* ordered HgTe0.8Se0.2 (R3m): r2SCAN+rVV10 volume-specific absorption cross-section σ_abs/V of a small sphere in H₂O (400–700 nm) 13 μm²/μm³, volume-specific absorption cross-section σ_abs/V of a small sphere in H₂O (700–1350 nm) 2.7 μm²/μm³
* NiRuP6 (C2/m): DFT-r2SCAN volume-specific absorption cross-section σ_abs/V of a small sphere in H₂O (400–700 nm) 6.6 μm²/μm³, volume-specific absorption cross-section σ_abs/V of a small sphere in H₂O (700–1350 nm) 1.6 μm²/μm³
* LaPt2Si2 (P4/nmm): DFT-r2SCAN volume-specific absorption cross-section σ_abs/V of a small sphere in H₂O (400–700 nm) 19 μm²/μm³, volume-specific absorption cross-section σ_abs/V of a small sphere in H₂O (700–1350 nm) 7.9 μm²/μm³
* Ba4In2P (I4/mmm): DFT-r2SCAN volume-specific absorption cross-section σ_abs/V of a small sphere in H₂O (400–700 nm) 22 μm²/μm³, volume-specific absorption cross-section σ_abs/V of a small sphere in H₂O (700–1350 nm) 11 μm²/μm³
* UNiRuPt (Pmmm): DFT-r2SCAN volume-specific absorption cross-section σ_abs/V of a small sphere in H₂O (400–700 nm) 7.0 μm²/μm³, volume-specific absorption cross-section σ_abs/V of a small sphere in H₂O (700–1350 nm) 3.4 μm²/μm³
* MgScHf2N4 (Imma): DFT-r2SCAN volume-specific absorption cross-section σ_abs/V of a small sphere in H₂O (400–700 nm) 4.3 μm²/μm³, volume-specific absorption cross-section σ_abs/V of a small sphere in H₂O (700–1350 nm) 35 μm²/μm³
* YScGe2 (Pmc21): DFT-r2SCAN volume-specific absorption cross-section σ_abs/V of a small sphere in H₂O (400–700 nm) 12 μm²/μm³, volume-specific absorption cross-section σ_abs/V of a small sphere in H₂O (700–1350 nm) 7.2 μm²/μm³
* SrPt4B4 (I4/m): DFT-r2SCAN volume-specific absorption cross-section σ_abs/V of a small sphere in H₂O (400–700 nm) 15 μm²/μm³, volume-specific absorption cross-section σ_abs/V of a small sphere in H₂O (700–1350 nm) 5.2 μm²/μm³